First-principles data

PBEsol on HSE06 geometries run on m-zirconia, defect pair of F incorporated on the O sublattice and a F interstitial, charge +1, spin 1/2, on the O site with 3 Zr at a mean 2.09 Å, about C1 symmetry, nucleus: F with 3 Zr at 2.23 to 2.25 Å, 1 F at 2.24 Å and 3 O at 2.44 to 2.54 Å, part of the defect, 3.53 Å from the atom with the most spin (remark: in a test radical the isotropic part was over 25% off the all-electron value) finished: ¹⁹F isotropic hyperfine interaction A_iso = -3.16 MHz, axial component b of the fluorine-19 hyperfine interaction (A∥ = a_iso + 2b) = 3.65 MHz
DD-PBE0 on HSE06 geometries run on 4H-silicon carbide, defect pair of Sc incorporated on the Si sublattice and a F interstitial, 4H polytype, charge +1, spin 1/2, on the quasi-cubic site of Si, about Cs symmetry, nucleus: F with 1 C at 1.45 Å and 1 Sc at 1.88 Å, part of the defect, 2.48 Å from the atom with the most spin finished: ¹⁹F isotropic hyperfine interaction A_iso = 86.7 MHz, axial component b of the fluorine-19 hyperfine interaction (A∥ = a_iso + 2b) = 23.6 MHz, net unpaired spin inside the atomic Voronoi polyhedron = 0.018 electrons
DD-PBE0 on HSE06 geometries run on gallium nitride (GaN), defect pair of F incorporated on the N sublattice and In incorporated on the Ga sublattice, charge +1, spin 1/2, about Cs symmetry, nucleus: F with 3 Ga at 2.06 to 2.10 Å, part of the defect, 2.56 Å from the atom with the most spin (remark: this charge is never the stable one) finished: ¹⁹F isotropic hyperfine interaction A_iso = 1566 MHz, axial component b of the fluorine-19 hyperfine interaction (A∥ = a_iso + 2b) = 109 MHz, net unpaired spin inside the atomic Voronoi polyhedron = 0.139 electrons
HSE06 hybrid DFT run on HfZrO4 (space group Pc), F on O's site next to Ga on Hf's site, polar orthorhombic phase, Hf and Zr in alternate (001) planes, charge +1, spin 1/2, on the O site with 2 Hf and 1 Zr at a mean 2.11 Å, about C1 symmetry, nucleus: F with 1 Hf at 2.08 Å and 1 Zr at 2.21 Å, part of the defect, 2.66 Å from the atom with the most spin (remark: a lower, rearranged state exists; in a test radical the isotropic part was over 25% off the all-electron value) finished: ¹⁹F isotropic hyperfine interaction A_iso = 0.28 MHz, axial component b of the fluorine-19 hyperfine interaction (A∥ = a_iso + 2b) = 11.0 MHz